LDA predicts that Hf<sub>0.5</sub>Zr<sub>0.5</sub>O<sub>2</sub>:Er (6.25 cat%) in the monoclinic P21/c phase with compensating V_O on 1.56% of sites (stress-free, one quasi-random Hf15Zr15Er2O63 cell) (remark: not checked against measurements) has a smallest of the three pseudocubic lattice parameters of 5.099 Å, an intermediate pseudocubic lattice constant of 5.164 Å and a largest pseudocubic lattice parameter of 5.253 Å. HSE06 on r²SCAN+rVV10 geometries predicts that P21/c HfO<sub>2</sub> co-doped with 6.25% La on the cation sublattice and 3.12% F on the anion sublattice (stress-free, one quasi-random Hf30La2O62F2 cell) (remark: not checked against measurements) has a highest occupied level relative to that of the polar Pca2_1 phase, aligned at the anions of 0.01 eV and a conduction-band offset relative to the polar Pca21 phase (anion-aligned) of -0.25 eV. CCSD(T)//PBE0-D3(BJ) predicts that the gas-phase reaction P(OtBu)3 + H2O → P(OH)(OtBu)2 + tBuOH (remark: not checked against measurements) has a reaction enthalpy at 298 K of 2.8 kJ/mol. r²SCAN+rVV10 with PBEsol's Born charges and ε∞ predicts that (Al, Ta) co-doped rutile TiO<sub>2</sub> with 1 Al and 1 Ta on Ti sites in 8 formula units (lowest arrangement found, (001) film at +2% biaxial strain, space group Cm, the ideal rutile cell's axes a ≤ b, single domain at 0 K and fixed strain) (remark: this method missed its lab check; the cell is polar, so this may be a frozen ferroelectric's response; undoped rutile TiO2 comes out much too soft) has an average static dielectric constant of 124, an out-of-plane static κ of 93.6, a total (electronic + ionic) dielectric constant along a of 139, a static permittivity in the b direction of 139 and a c-axis static dielectric constant of 93.6. r²SCAN ΔSCF on r²SCAN+rVV10 geometries gives a Cl atom (in Cl3OW; bonded to W, and to Ru of the surface; one of 2 alike) of reacted WOCl4 (split into Cl3OW (on O and Ru) and Cl (on Ru)) on (2×2)-O_hcp/Ru(0001) at θ_O = 0.25 (coverage 0.99 per nm²) (remark: its lab check passed, but had no case like this; other products may be lower) a BE(Cl 2p3/2) relative to the Fermi edge with single-line experimental calibration of 198.52 eV. r2SCAN gives an In atom (bonded to 6 O; 3.42 Å from the defect) at an O vacancy holding one H (charge -1; as H on metal; the missing O was bonded to 3 In and 1 Zn; nearest metals In at 1.8 Å, In at 2.0 Å, Zn at 2.1 Å, In at 3.2 Å and In at 3.4 Å) in amorphous In-Zn-O with In:Zn = 2:1 (remark: such values missed their lab check, which had only other elements; a learned potential made the glass; it may ionize in a larger cell; metals trap two of the electrons, and in HSE06 such forms are almost never as stable as charge +1; includes a lasting rearrangement of the glass) a nuclear quadrupole interaction constant C_Q(¹¹⁵In) of 144 MHz and a quadrupolar asymmetry parameter η<sub>Q</sub> of 0.39. TASK predicts that extra O atom at an interstitial site near the amorphous Al<sub>2</sub>O<sub>3</sub>/amorphous InGaZnO<sub>4</sub> interface (0.8 Å into the amorphous InGaZnO4 from interface 1, bonded to 1 O at charge +2, bonded to 1 Al + 1 Ga + 1 Zn at charge -2) (remark: one site in one model; includes a wider rearrangement of the stack; the defect moves or rebonds away from this site; not converged with the cell's size; the same calculation in HSE06 missed its lab check) has an effective correlation energy U for defect charge q = 0 of -0.73 eV and an effective correlation energy U for defect charge q = -1 of -0.09 eV. transition-state theory on ωB97M(2)//PBE0-D3(BJ) gives the gas-phase reaction Hf(NMe2)3(NEtMe) → Hf(NHMe)(NMe2)3 + C2H4 (remark: not checked against measurements) a log10[k∞(200 °C)/s⁻¹] of -17.8, a log10[k∞(300 °C)/s⁻¹] of -12.4 and a log10[k∞(400 °C)/s⁻¹] of -8.5. LDA gives tetragonal (P42/nmc) Hf0.5Zr0.5O2 with Sr on 3.12% of the cation sites and compensating vacancies on 1.56% of the O sites (clamped to the polar phase's (001) plane at -1% biaxial strain, in its own lowest orientation, one quasi-random Zr16Hf15SrO63 cell) (remark: not checked against measurements) a smallest of the three pseudocubic lattice parameters of 4.953 Å, an intermediate pseudocubic lattice constant of 5.053 Å and a largest pseudocubic lattice parameter of 5.155 Å. r²SCAN ΔSCF on r²SCAN+rVV10 geometries gives an F atom (in F2N; bonded to N; one of 2 alike) of reacted NF3 (split into F2N (on Ge) and F (on Ge)) on pristine p(2×2)-reconstructed Ge(100) with buckled dimers (coverage 0.78 per nm²) (remark: not checked against measurements; other products may be lower; less sure, as electrons probably drifted into a level that the hole pulls down) a F 1s core-level shift (CLS) from the line of F bound to N in gas-phase NF<sub>3</sub> of -4.47 eV and a final-state term of ΔBE(F 1s) vs. gas-phase NF<sub>3</sub> (reference F bonded to N) of -2.83 eV. r²SCAN+rVV10 predicts that an unsupported (011) nanosheet comprising 8 cationic layers of orthorhombic Pca21-Hf<sub>0.5</sub>Zr<sub>0.5</sub>O<sub>2</sub> (polar axis c, Hf and Zr in alternate planes, 1×2 cell, with 1 × (F⁻ added on the positive face and O replaced by F on the negative face) per 75 Å² cell) (remark: not checked against measurements; includes the effect of the field from its faces' net charge) has a half the slab's total excess 2D stress along the 5.25 Å lattice vector (tensile positive) of -0.62 N/m, a half the slab's total excess 2D stress perpendicular to the 5.25 Å lattice vector (tensile positive) of 2.99 N/m and an excess shear stress abs(σ<sub>12</sub>) per slab surface (axis 1 along the 5.25 Å lattice vector) of 1.27 N/m. transition-state theory on HSE06-D3(BJ)//r²SCAN+rVV10 predicts that the reaction H* + H* → H2(g) (recombinative desorption) at two neighbouring top atoms (B-H and Ga-H) on H/GaN(0001) (H on three top atoms in four, 1.05 nm² cell) (remark: r2SCAN+rVV10 missed its lab check on barriers) has a log10 k (k in s⁻¹) at 700 °C of 2.5, a log10 k (k in s⁻¹) at 900 °C of 4.4 and a log10 k (k in s⁻¹) at 1100 °C of 5.8.